DFT results

When CaMg4SnBi2 in P63/mmc is calculated with r2SCAN, the lattice thermal conductivity along the a axis at 300 K from the Boltzmann transport equation with r2SCAN is 3.35 W m-1 K-1, the κph(300 K) parallel to b from the Peierls–Boltzmann equation at the r²SCAN level is 3.35 W m-1 K-1, the lattice thermal conductivity along the c axis at 300 K (BTE, r2SCAN) is 2.01 W m-1 K-1, the mean free path above which phonons carry half of the heat at 300 K (Boltzmann transport, r²SCAN) is 29.2 nm, the directionally averaged lattice thermal conductivity κl at 300 K for a monoisotopic composition (Peierls–Boltzmann equation, r2SCAN) is 2.95 W m-1 K-1 and the Γ_4ph/Γ_total of heat-carrying phonons at 300 K (r2SCAN, BTE) is 9.2 %.
We ran r²SCAN+rVV10, from the Fermi surface on iridium germanide (IrGe2) in Fm-3m, cubic and found that its direction-averaged plasma frequency is 6.37 eV.